We ran r²SCAN+rVV10 on the band of the umbrella of SiH3 bonded to Si (one mode per cell) at the reacting site after the step Si2H6(g) → Si2H5* + H* (at two bonded surface atoms (bare Ge and bare Ge)) on otherwise hydrogen-covered silicon (110) face (supercell cross-section 1.3 nm²) (remark: the product may have lower forms) and found that its harmonic wavenumber is 865 cm^-1 and its harmonic freq. (deuterated, H → D) is 638 cm^-1. We ran r2SCAN on the Σ17 (334) boundary between NaCl-type MgO grains tilted symmetrically about [1-10] and found that its distance from the centre of the largest interstitial void to the nearest atomic nucleus is 2.04 angstrom. We ran HSE06 on r²SCAN geometries on an In atom (with a share of the trapped electrons; neighbours O at 2.11, 2.12 and 2.13 Å; nearest metal Ga at 2.59 Å; 3.33 Å from the defect) at interstitial H (charge -1; as a hydroxyl; nearest metals Ga at 2.5 Å, In at 2.6 Å, In at 2.9 Å, Ga at 3.0 Å and In at 3.1 Å) in amorphous InGaO_x (In/Ga = 3/1) (remark: such values missed their lab check, which had only other elements; a learned potential made the glass; metals trap two of the electrons, and in HSE06 such forms are almost never as stable as charge +1) and found that its C_Q(¹¹⁵In) is -427 MHz and its electric-field-gradient (EFG) asymmetry η is 0.15. When Si(OEt)4 adsorbed on bare Co(0001) (adsorbed without dissociation, 0.68/nm²) is calculated with r²SCAN+rVV10, the shortest O_ads–Co_surf bond distance is 2.23 angstrom, the largest Δr(C–O) upon adsorption is 0.028 angstrom and the largest Δr(Si–O) upon adsorption is 0.011 angstrom.